| Compound | Space group | System | Functional | Remark | Surface energy [J/m^2] |
|---|---|---|---|---|---|
| Sr2MgSn | Fm-3m | (110) surface, 14.2 Å film | r2SCAN+D3(BJ)-ATM | - | 0.63 |
| AlCuSSe (010) | Cc, No. 9 | 3.8 Å slab | DFT (LDA) | doubtful: it includes the strain energy of another functional's geometry | 0.55 |
| wurtzite AlP (11-20) | P63mc, No. 186 | 11.6 Å slab | PET-OMAD-S+D3(BJ) (machine-learned potential) | - | 1.22 |
| ordered In0.4Al0.6P0.4As0.6 (100) | Imm2, No. 44 | 4.1 Å slab | DFT-HSE06 | - | 0.58 |
| Na2RbH3 (010) | Immm, No. 71 | 9.5 Å slab | DFT-HSE06 | - | 0.20 |
| IrRh2Al3 | P4/mmm | (101) surface, 11.3 Å film | DFT-r2SCAN | - | 2.56 |
| AuAgBiSe3 | P21/m | (010) surface, 6.1 Å film | DFT-PBEsol | - | 0.33 |
| ordered Hf0.5Zr0.5Ag (110) | P4mm, No. 99 | 12.1 Å slab | DFT-PBEsol | - | 1.72 |
| Bi2Ge2O7 (110) | C2/m, No. 12 | 5.7 Å slab | DFT-PBEsol | - | 0.68 |
| Sc3CP (110) | Cmcm, No. 63 | 13.3 Å slab | DFT-HSE06 | doubtful: it includes the strain energy of another functional's geometry | 1.73 |
| Mg2Zn3S4Se | I-4m2 | (100) surface, 7.8 Å film | DFT-PBEsol | - | 0.51 |
| IrK2O4 (001) | C2/m, No. 12 | 17.4 Å slab | BEEF-vdW | doubtful: it includes the strain energy of another functional's geometry | 0.57 |